With optB88-vdW, we obtain for Mo6MnSe8 [R-3] (remark: doubtful: it includes the strain energy of another functional's geometry) a formation enthalpy of -0.45 eV/atom.
With r2SCAN+rVV10, we obtain for ordered Cd0.5Zn0.5S0.5Se0.5 [P3m1, no. 156] (remark: doubtful: it includes the strain energy of another functional's geometry) a formation enthalpy of -0.80 eV/atom.
With DFT (r2SCAN), we obtain for diniobium carbide [R-3m, no. 166] a volume of 14.2 Å³/atom.
Calculations on In3P2As [Imm2, no. 44] with PET-MAD-S 1.6 (machine-learned potential) (remark: without LO-TO splitting) yield a maximum zone-center phonon frequency (no LO-TO splitting) of 319 cm^-1.
With GFN1-xTB (tight binding), we obtain for ordered GaP0.8As0.2 [I-4m2, no. 119] a Hill shear modulus of 37.44 GPa, an isotropic Young's modulus in the Voigt–Reuss–Hill (VRH) scheme of 94.60 GPa, an elastic stiffness constant C11 of 123.0 GPa, an elastic stiffness constant C12 of 28.05 GPa, an elastic stiffness constant C13 of 49.01 GPa and an elastic stiffness constant C33 of 101.5 GPa.
With HSEsol, we obtain for Ge3Si [P-4m2] a calculated electronic band gap of 0.88 eV.
With DFT-PBE, we obtain for GeSiN2O [Cc, no. 9] (at 2 GPa) an a-axis lattice constant of 9.174 Å, a b of 5.649 Å, a cell parameter along the c axis of 5.014 Å, a crystal density of 3.700 g/cm3, an average nearest-neighbor distance ⟨d_NN⟩ of 1.712 Å and a minimum distance from Si to its nearest neighbors of 1.646 Å.
With DFT (r2SCAN), we obtain for Co2Pt3Si10 [I4/mmm, no. 139] (+2.4% biaxial strain in the (001) plane, other dimensions held) an average nearest-neighbor distance ⟨d_NN⟩ of 2.412 Å, a minimum distance from Si to its nearest neighbors of 2.355 Å and a longest Si bond length in the first coordination shell of 2.795 Å.